DFT results

PET-OMAD-S (machine-learned potential) gives a neutral Ge-on-Si antisite (next to 5 Si and 5 W) in W3Ge2Si4 in Fmm2 (27-atom cell, from the pure elements) a formation enthalpy of 0.64 eV.

rSCAN gives neutral germanium on the silicon site (Ge<sub>Si</sub>) (next to 1 Ge and 3 Si) in Si<sub>7</sub>Ge in P-43m (32-atom supercell, Ge-rich conditions) (remark: doubtful: it includes the strain energy of another functional's geometry) a formation enthalpy of 0.02 eV.

SevenNet-0+D3(BJ) (machine-learned potential) gives the neutral bismuth vacancy (V<sub>Bi</sub>) in bismuth oxysulphide (Bi<sub>2</sub>O<sub>2</sub>S) in Fmmm (25-atom cell, μ<sub>i</sub> = μ<sub>i</sub>(pure element)) a formation enthalpy of 4.86 eV.

DFT-LDA predicts that neutral phosphorus on the aluminum site (P<sub>Al</sub>) (3-fold site) in Ga<sub>2</sub>AlN<sub>2</sub>P in Cm (24-atom cell, μ<sub>i</sub> = μ<sub>i</sub>(pure element)) (remark: doubtful: it includes the strain energy of another functional's geometry) has a formation enthalpy of 2.99 eV.

DFT-LDA gives neutral hydrogen at an interstitial site (H<sub>i</sub>) in magnesium metavanadate (MgV<sub>2</sub>O<sub>6</sub>) in C2/m (27-atom cell, μ<sub>i</sub> = μ<sub>i</sub>(pure element)) (remark: doubtful: it includes the strain energy of another functional's geometry) a formation enthalpy of -0.42 eV.

GGA-PBEsol predicts that neutral silicon on the titanium site (Si<sub>Ti</sub>) in titanium monosilicide (TiSi) in Cmmm (32-atom supercell, Ti-rich conditions) has a formation enthalpy of 2.45 eV.

r²SCAN gives neutral lithium on the arsenic site (Li<sub>As</sub>) in LiMnAs in P4/nmm (24-atom cell, μ<sub>i</sub> = μ<sub>i</sub>(pure element)) (remark: doubtful: it includes the strain energy of another functional's geometry) a formation enthalpy of 4.38 eV.

r²SCAN+D4 predicts that neutral copper at an interstitial site (Cu<sub>i</sub>) in indium(II) telluride (InTe) in P-6m2 (32-atom supercell, Te-rich conditions) (remark: doubtful: it includes the strain energy of another functional's geometry) has a formation enthalpy of 1.58 eV.

MACE-MPA-0 (machine-learned potential) predicts that a neutral native indium interstitial (In<sub>i</sub>) in In<sub>3</sub>P<sub>2</sub>As in C222 (24-atom cell, μ<sub>i</sub> = μ<sub>i</sub>(pure element)) has a formation enthalpy of 2.53 eV.

SCAN gives the neutral palladium vacancy (V<sub>Pd</sub>) in PdNi in P-6m2 (36-atom supercell, Ni-rich conditions) (remark: doubtful: it includes the strain energy of another functional's geometry) a formation enthalpy of -0.66 eV.

DFT-LDA predicts that the neutral arsenic vacancy (V<sub>As</sub>) in K<sub>5</sub>AuPAs in P6<sub>3</sub>mc (32-atom cell, μ<sub>i</sub> = μ<sub>i</sub>(pure element)) has a formation enthalpy of 2.63 eV.

MACE-MPA-0 (machine-learned potential) gives neutral zirconium on the hafnium site (Zr<sub>Hf</sub>) in HfZr<sub>2</sub>N<sub>3</sub> in P2<sub>1</sub>/m (24-atom cell, μ<sub>i</sub> = μ<sub>i</sub>(pure element)) a formation enthalpy of 0.12 eV.

PBE+D3 predicts that neutral gallium on the aluminum site (Ga<sub>Al</sub>) (6-fold site) in GaAlO<sub>3</sub> in P1 (30-atom cell, μ<sub>i</sub> = μ<sub>i</sub>(pure element)) (remark: doubtful: it includes the strain energy of another functional's geometry) has a formation enthalpy of 2.85 eV.

PET-OMAD-S (machine-learned potential) predicts that neutral hydrogen at an interstitial site (H<sub>i</sub>) in Zr<sub>3</sub>CN<sub>2</sub> in P-3m1 (24-atom cell, μ<sub>i</sub> = μ<sub>i</sub>(pure element)) has a formation enthalpy of 1.03 eV.

GGA-PBEsol predicts that a neutral Ti vacancy (next to 12 Co, 2 Nb and 2 Ti) in Ti2NbWCo8 in Pmm2 (24-atom cell, from the pure elements) has a formation enthalpy of 3.23 eV.

GGA-PBE predicts that the neutral nitrogen vacancy (V<sub>N</sub>) (site 4 of 8) in Ge<sub>3</sub>Si<sub>3</sub>N<sub>8</sub> in Cc (28-atom cell, μ<sub>i</sub> = μ<sub>i</sub>(pure element)) has a formation enthalpy of 4.07 eV.